Computed values

r²SCAN gives Br6K2Ru(110) (C2/m) (slab thickness = 11.7 Å) a surface energy of 0.08 J/m².
PBEsol gives InRh4Se8 (F-43m) a volume of 22.5 Å³ per atom.
HSE06 gives a N substitutional on O (site 3 of 3) in O5Ru2 (C2/c) (on 1 of 20 sublattice sites) (remark: doubtful: the cell isn't fully relaxed) a substitution energy of 2.87 eV.
vdW-DF-cx gives Ti8HfVGe6 (I-42m) a density of states within about 0.4 eV of the Fermi level of 0.889 states/eV per atom.
LDA predicts that NiAs-type MgTe(11-20) (slab thickness = 10.5 Å) (remark: doubtful: it includes the strain energy of another functional's geometry) has a surface energy of 0.59 J/m².
r2SCAN+rVV10 predicts that a Mo substitutional on Pt (next to 5 Se and 1 Te) in Pt2Se7TeTi2 (Pm) (on 1 of 4 sublattice sites) has a lattice constant a of 6.223 Å, a lattice constant b of 3.659 Å, a lattice constant c of 11.89 Å, a mean distance from the doped site to its 6 nearest neighbours of 2.585 Å and a change in volume per atom of -0.092 %.
PBEsol predicts that a neutral Cd vacancy (site 1 of 2) in MgCdS2 (R3m) (32-atom cell, from the pure elements) (remark: doubtful) has a formation energy of 4.17 eV.
r2SCAN+D3(BJ) predicts that N substituting for O (next to 1 V) in TaV3O10 (P-4m2) (5% N) has a lattice constant a of 6.594 Å, a lattice constant c of 4.095 Å, a mean distance from the doped site to its nearest neighbour of 1.684 Å and a change in volume per atom of -2.035 %.
LDA predicts that CoMg4Rh3Si2 (Amm2) has a density of states within about 0.4 eV of the Fermi level of 0.462 states/eV per atom.
r²SCAN gives FMnRaSb(100) (P4/nmm) (slab thickness = 6.7 Å) (remark: not the ground state; doubtful: it includes the strain energy of another functional's geometry) a surface energy of 0.73 J/m².
r2SCAN+D3(BJ) gives a Ti substitutional on Y in MoO12Y6 (R-3) (on 1 of 12 sublattice sites) a calculated widest gap near the Fermi level of 2.158 eV and a calculated gap between filled and empty levels of 0.452 eV.
PBEsol predicts that Au3Sn4 (C2/m) has a lowest optical phonon at the zone centre (negative if imaginary) of 29.84 cm⁻¹.
r²SCAN predicts that the (010) surface of Tl5Cl3Br2 (C2/m) (6.6 Å film) has a surface energy of 0.19 J/m².
PBEsol predicts that a H substitutional on O in LaNiO3 (R-3c) (on 1 of 24 sublattice sites) has a density of states within about 0.4 eV of the Fermi level of 0.376 states/eV per atom and a largest spin moment on one atom of 0.000 μB.
PBEsol predicts that Ag2Ba2InS2Se4Y (C2/m) has a bulk modulus of 52 GPa.
r2SCAN+D3(BJ) predicts that ordered Cs0.2Rb0.8Br (I4/mmm) has a volume of 42.1 Å³ per atom.